Crystal & Symmetry & Case & observed & Functional & Remark & Average electron effective mass [mₑ] \\
\hline
monoclinic C₄H₂N₄S₄ & C2/c & - & - & r2SCAN+D3(BJ) & doubtful & 3.20 \\
monoclinic InAlS₂ & Cm & - & - & SCAN & - & 0.27 \\
C2H4O2SSe & Pc & at 1.5 GPa & - & LDA & - & 0.90 \\
rhombohedral Ba₂NCl & R3̄m & - & - & LDA & - & 0.57 \\
tetragonal Ca₂GeO₄ (calcium orthogermanate) & I4/mmm & at a pressure of 16 GPa & - & mTASK & - & 0.49 \\
monoclinic Si₂H₇NS & Cc & (001) plane strained biaxially by +0.75% & - & SCAN & - & 0.61 \\
tetragonal Hg₂Mg₃S₄Se & I4̄m2 & - & - & MGGAC & - & 0.25 \\
MgHgZn2Te4 & Amm2 & - & - & LAK & - & 0.09 \\
orthorhombic Sr₂PbS₃ & Immm & - & - & GLLB-SC & - & 0.31 \\
thiourea (CH4N2S) & Pnma & at 8 GPa & - & HSE06+D3 & - & 1.11 \\
orthorhombic Cs₂RbTaS₂Se₂ & Ccc2 & - & - & r2SCAN & - & 1.04 \\
tetragonal Rb₂Cd₂PBi & P4mm & - & - & MVS & - & 0.23 \\
rhombohedral RbSbTe₂ & R3m & - & - & PBEsol & - & 0.13 \\
cinnabar-type mercuric selenide & P3₂21 & [112̄0], [11̄00] shear strain component = +2.4% & unstrained HgSe (zinc blende, F-43m): electron mass = 0.03 m_e & HSE06+D3(BJ) & - & 0.47 \\
monoclinic As₂OS₂ & C2/m & - & - & r2SCAN+D3(BJ) & - & 0.44 \\
orthorhombic V₂O₅ (vanadium(V) oxide) & Pbam & in the unit cell of Ta₂O₅ & - & r2SCAN & - & 0.84 \\